Simulation summary

We ran r²SCAN on the Σ15 (5-12)[11-2] symmetric tilt grain boundary in fcc Au (remark: this method missed its lab check) and found that its EGB is 0.418 J/m² and its grain boundary expansion (excess volume per unit area) is 0.31 angstrom.
We ran r²SCAN on interstitial C next to interstitial H in 4H-SiC (P63mc) (4H polytype, charge -1, C1 symmetry, atom: the defect's C, with 1 H, 1 C and 2 Si as neighbours) (remark: further local modes may be missing) and found that its ωE (stiffest axis, all other atoms clamped) is 1124 cm⁻¹, its ν̃_E (intermediate-stiffness axis, all other atoms fixed) is 990 cm⁻¹ and its Einstein wavenumber along the softest principal axis (all other atoms fixed) is 663 cm⁻¹.
When the etch step *WOCl2 + *Cl → WOCl3(g) (the W is an adatom, and takes Cl from the terrace) on W(110) bearing 3.5 terrace Cl per nm² (cell area 1.13 nm²) is calculated with RPBE//r2SCAN+rVV10 (remark: not checked against measurements; a higher saddle may lie on the way; the product is barely a minimum), the Ea,rev (from the adsorbed products) is 0.01 eV.
When the etch reaction LaCl3(s) + 2 pyridine(g) → LaCl3(py)2(g) (py = pyridine) of bulk LaCl3 (P63/m) is calculated with ωB97M-V//r2SCAN+rVV10 (remark: only r2SCAN+rVV10 has a lab check's verdict), the overall reaction energy per removed atom is 1.23 eV.
We ran r2SCAN + SOC + Boltzmann transport with a constant mean free path on PtYGe (Pnma, No. 62) (after r2SCAN structural relaxation, unit cell with b < a < c) (remark: the same calculation in r2SCAN missed its lab check; a component's sign depends on the scattering that is assumed; so anisotropic that a polycrystal's value can lie far from the mean) and found that its ordinary RH at 295 K (H ∥ a, low-field limit, negative if electron-like) is 4.11 ×10⁻¹⁰ m³/C, its low-field Hall coefficient R0 for H ∥ b at T = 295 K is 0.191 ×10⁻¹⁰ m³/C, its ordinary Hall coefficient R0 in the low-field limit (T = 295 K, H ∥ c, negative for electrons) is 2.96 ×10⁻¹⁰ m³/C and its direction-averaged ordinary low-field Hall coefficient RH at 295 K (negative for electrons) is 2.42 ×10⁻¹⁰ m³/C.
When the reaction RhCp(CO)2* → RhCp(CO)* + CO* on Si-terminated MnP-type RhSi(011) (axes b < a < c) is calculated with harmonic transition-state theory on RPBE//rev-vdW-DF2 (remark: the barrier may be too low, as DFT didn't follow the whole path), the base-10 logarithm of the forward reaction rate constant in s⁻¹ at 200 °C is 8.4, the base-10 logarithm of the forward reaction rate constant in s⁻¹ at 300 °C is 9.2, the base-10 logarithm of the forward reaction rate constant in s⁻¹ at 400 °C is 9.8, the log10 of the backward rate constant in site⁻¹ s⁻¹ at 300 °C and unit coverages is 3.0 and the log10 γ at 300 °C, γ = reaction probability per gas-surface collision is -5.6.
When Ti on Hf's site (2.6 Å into the amorphous HfO2 from the electrode's outer plane; nearest its centre are Ti at 0.0 Å, O at 1.8 Å and O at 2.0 Å) in a stack of TiN(001)/a-HfO₂/TiN(001) MIM structure with 5.2 added oxygen atoms per nm² is calculated with PBEsol on r2SCAN geometries (remark: atoms' shifts narrowly missed their lab check; one small model of the interface; the stack has a lower, rebuilt form), the change in initial-state Ti 2p binding energy caused by the defect at one atom 3.4 Å from its centre is 0.01 eV, the change in initial-state Hf 4f binding energy caused by the defect at one atom 3.4 Å from its centre is 0.07 eV and the change in initial-state Ti 2p binding energy caused by the defect at one atom 3.5 Å from its centre is -0.04 eV.
We ran optB88-vdW on rev-vdW-DF2 geometries on an ordered monolayer of the alcohol C4H10O (R-OH → RO* + ½ H2, R = butyl) on bare Ru(0001) surface (packing density 5.29 molecules/nm², 1 per supercell) (remark: not checked against measurements) and found that its per-molecule reaction energy ΔEr (from the uncoated surface and gaseous reactant, ΔEr < 0 favorable) is -1.16 eV.
We ran r2SCAN + one-dimensional multiphonon theory with HSE06 coupling on Sb on Al's site in alpha-Al2O3 (R-3c) (net spin 1 μB at charge -3 and 0 μB at charge -4, in a metastable form at charge -3) (remark: one charge is never the lowest (negative U); an unsure charge correction; the carrier changes its orbital on the way; the repulsion is overstated; depends on where the coupling is taken; such values missed their lab check badly, and real capture can be far faster) and found that its σn (direct multiphonon, 300 K, q = -3) is 6.6e-24 cm².
When an O atom (bonded to 2 In and 1 Ga; 3.82 Å from the defect) at interstitial H (charge +1; as a hydroxyl; nearest metals Zn at 2.4 Å, In at 2.5 Å, Zn at 2.8 Å, Zn at 2.9 Å and Ga at 3.2 Å) in low-density amorphous InGaZnO₄ (4.75 g/cm³) is calculated with HSE06 on r2SCAN geometries (remark: such values missed their lab check; a learned potential made the glass; includes a lasting rearrangement of the glass), the oxygen-17 quadrupolar coupling C_Q is 5.74 MHz.
When Ca-substituted wurtzite Al₀.₇₅Sc₀.₂₅N, 18.8% on cation sites, with 6.25% of N sites vacant to compensate (0 GPa, Al₂₇Sc₁₂Ca₉N₄₅ quasirandom supercell, single configuration) is calculated with r²SCAN (remark: the same calculation in r2SCAN+rVV10 missed its lab check), the basal-plane high-frequency permittivity ε∞,11, 3 ∥ c is 5.11 and the high-frequency dielectric constant parallel to the c axis is 5.57.
When the gas-phase reaction MoO2Br2 + Si(CH3)(OSiH3)3 → MoO(OSi(OSiH3)3)(CH3)Br2 (second reactant: a molecular model of a methyl; surface modeled: a low-k organosilicate) is calculated with r2SCAN-D4//ωB97X-D3(BJ) (ωB97X-V for some structures) (remark: not checked against measurements; another of the model's groups binds in the highest saddle, which may lie too low), the ΔH‡(298 K) relative to separated reactants on the singlet surface is 126.0 kJ/mol.
When the gas-phase reaction ReCp(C2Me2)(CO)2 → ReCp(C2Me2)(CO) + CO (C2Me2: 2-butyne) is calculated with a collision-limit estimate on CCSD(T)//PBE0-D3(BJ) (remark: not checked against measurements), the log10(k∞,max/s⁻¹) at 200 °C is 4.0, the log10(k∞,max/s⁻¹) at 300 °C is 6.6 and the log10(k∞,max/s⁻¹) at 400 °C is 8.3.
We ran rev-vdW-DF2 on the reaction TiCpCl3* + H* → TiCl3* + CpH* on Si-terminated C54-TiSi2(111) (remark: this method missed its lab check; the path may rise further; only an estimate, as no saddle converged) and found that its Ea relative to separately adsorbed reactants is 1.96 eV.
We ran PBEsol ΔSCF on r2SCAN geometries on a Zn-on-Ti substitution in rutile TiO₂ (charge 0, atom: O with 1 O at 1.48 Å and 3 Ti at 2.08 to 2.22 Å, 4.3 Å from the defect) (remark: such values missed their lab check; less sure, as charge may have moved towards the hole) and found that its O 1s core-level shift relative to the perfect crystal is 2.50 eV.
We ran CCSD(T)//PBE0-D3(BJ) on the gas-phase reaction Al(N(CH3)2)2(dmap) → AlH(N(CH3)2)(dmap) + CH3NCH2 (dmap: 1-dimethylamino-2-propoxide) (remark: the same calculation in ωB97M-V missed its lab check on main-group barriers) and found that its Eyring activation enthalpy at 298 K (single step) is 215.8 kJ/mol.
When Pt in place of one Al atom 4.0 Å below the Al-terminated Al3Ta(110) surface is calculated with BEEF-vdW on rescaled rev-vdW-DF2 geometries (remark: the same calculation in rev-vdW-DF2 missed its lab check on pure metals), the substitutional energy of Pt at the Al site (μ_Pt and μ_Al from the pure solids) is 0.08 eV.
When randomly located carbon interstitial defects (C_i) in NiSi (Pnma, No. 62) (6.2 defects/100 lattice sites, MLIP-chosen starting site) is calculated with GGA-PBEsol (remark: the interstitials may not be on their most stable site; many defects may have changed form on relaxing; a cell changed shape, which a film might not allow), the D_calc is 5.93 g/cc and the volume dilatation referred to a perfect lattice of as many sites (uncertain by no less than 0.5 percentage points) is 4.4 %.
We ran rev-vdW-DF2 on Ru(EtCp)2 adsorbed on Al-terminated RuAl(100) precovered with 1.2 (EtCp) per nm² (A = 1.61 nm²) (remark: the search may have missed a lower arrangement of the layer) and found that its q_ads (Bader) is -0.10 e, its adsorption-induced work function change is -0.16 eV and its highest harmonic vibrational frequency of the adsorbate is 3146 cm⁻¹.
We ran transition-state theory on PBEsol with r2SCAN+rVV10's prefactor on a single Al adatom at a close-packed step of Mo(110) (remark: the same calculation in r2SCAN+rVV10 missed its lab check on barriers) and found that its edge-diffusion jump rate per path along the base of the step at 25 °C is 53000 s⁻¹, its edge-diffusion jump rate per path along the base of the step at 100 °C is 2.1e+06 s⁻¹, its edge-diffusion jump rate per path along the base of the step at 250 °C is 1.4e+08 s⁻¹ and its edge-diffusion jump rate per path along the base of the step at 400 °C is 1.4e+09 s⁻¹.
We ran DD-r2SCAN on an Ag-on-Zn substitution in ZnO (spin magnetic moments of 1 and 0 μB in charge states 0 and -1, respectively) (remark: such values missed their lab check) and found that its photoluminescence linewidth at 0 K for recombination of a conduction-band electron with the defect in charge state 0 is 0.48 eV and its PL band width W(0 K) for hole capture by the -1 state is 0.40 eV.
We ran rev-vdW-DF2//r2SCAN+rVV10 on the reaction [C5H7O2]* + Ru(EtCp)2 → EtCp* + [C5H7O2]Ru(EtCp)* (Ru(EtCp)2 = bis(ethylcyclopentadienyl)ruthenium) at a full inhibitor layer of acetylacetone (enol) (bound by Hacac + OH* → C5H7O2* + H2O; 3.1 per nm²) on a-Ta₂O₅ slab with 4.7 surface OH per nm² (supercell area of 1.27 nm²) (remark: not checked against measurements; one patch of a glass that a learned potential made; the slab has a lower form) and found that its reaction energy before product desorption, relative to the separated reactants is 2.67 eV.
When interstitial H paired with Mn substituting for Al in Al (Fm3̄m, No. 225) (108-site supercell, pair separation 1.73 Å, 3 common host neighbors, H coordinated by 3 Al) is calculated with PBEsol on rescaled r2SCAN geometries (remark: not checked against measurements; takes r2SCAN's k-mesh correction, which is too large for this functional; the functionals find different magnetic states), the E_bind (> 0 attractive, < 0 repulsive) is 0.142 eV.
We ran HSE on tetragonal (P42/nmc) Hf₀.₅Zr₀.₅O₂:Mg with Mg at a cation-site fraction of 9.38% and compensating V_O at an O-site fraction of 4.69% (0 GPa, Zr₁₅Hf₁₄Mg₃O₆₁ quasirandom supercell, single configuration) (remark: the same calculation in r2SCAN+rVV10 missed its lab check) and found that its mean static relative permittivity at constant strain is 36.0, its lowest principal static dielectric constant at constant strain is 20.2, its intermediate principal clamped static permittivity ε^S is 35.6 and its maximum principal value of the clamped static dielectric tensor (constant strain) is 52.1.
When the reaction CH2NH* → CHNH* + H* on Al/Ir-terminated IrAl(110) is calculated with RPBE//rev-vdW-DF2, the energy barrier for the surface reaction from the adsorbed initial state is 0.55 eV and the ETS relative to the gas-phase reactant is -0.28 eV.
When interstitial F in amorphous In-Ga-Zn oxide (In:Ga:Zn = 5:1:3) (at a site where it rests at charge -1 as a fluoride ion, with F bonded to In at 2.16 Å, In at 2.23 Å, Zn at 2.30 Å, Fermi level at the conduction band minimum, against ½F2) is calculated with HSE (remark: a learned potential made the glass; not checked against measurements; one site in one model), the E_form, charge state -1 is -3.14 eV.
When a Ga atom (neighbours O at 1.86, 1.88 and 1.88 Å; nearest metal Ga at 3.08 Å; 1.76 Å from the defect) with the most spin in its sphere at an O vacancy (charge +1; the missing O was bonded to 4 Ga; nearest metals Ga at 1.8 Å, Ga at 2.2 Å, Ga at 2.2 Å, Ga at 2.3 Å and Ga at 3.4 Å) in non-crystalline Ga₂O₃ is calculated with LAK on r2SCAN geometries (remark: a learned potential made the glass; this form is never the stable one in HSE06), the s-orbital spin population in the atom's PAW sphere is 0.157 electrons, the α minus β p-electron population in the atom's PAW sphere is 0.129 electrons and the on-site d spin population (PAW sphere) is 0.002 electrons.
When the gas-phase dissociative ionization e⁻ + Hf(MeCp)2Me(OMe) → Hf(MeCp)Me(OMe)⁺ + MeCp + 2 e⁻ is calculated with B2GP-PLYP-D3(BJ)//ωB97X-D3(BJ) (remark: not checked against measurements), the thermochemical threshold Eth(0 K) is 9.95 eV.
We ran HSE06 on r2SCAN+rVV10 geometries on CaHfO₃ perovskite ((001) epitaxial film at a biaxial misfit strain of -2%, P21/m phase) (remark: not checked against measurements) and found that its theoretical energy gap is 6.16 eV.
We ran GGA-PBEsol on Pca2₁ ZrO₂ with 6.25% La on cation sites, compensated by vacancies on 1.56% of O sites (coherently strained (001) film, +3% biaxial, disorder represented by one Zr₃₀La₂O₆₃ quasirandom cell, single ferroelectric domain, 1-axis long, 3-axis parallel to the fluorite-referenced polarization) (remark: not checked against measurements) and found that its elastic modulus C11 is 114 GPa, its elastic modulus C22 is 291 GPa, its elastic modulus C33 is 292 GPa, its elastic modulus C23 is 89 GPa, its elastic modulus C13 is 37 GPa and its elastic modulus C12 is 15 GPa.
When the gas-phase dissociative electron attachment e⁻ + SnMe3(OSiH3) → SnMe3 + SiH3O⁻ is calculated with r2SCAN-D4//ωB97X-D3(BJ) (remark: not checked against measurements), the thermochemical threshold Eth(0 K) is 1.08 eV.
When oxygen-vacancy–hydrogen complex near the interface of an amorphous SiO₂ film on amorphous InGaZnO₄ (d_int = 3.3 Å (in a-InGaZnO₄, from interface #1)) is calculated with r²SCAN (remark: one site in one model; includes a wider rearrangement of the stack; not checked against measurements), the H binding energy at fixed charge state q = +1 (free-atom reference, positive = bound) is 3.29 eV.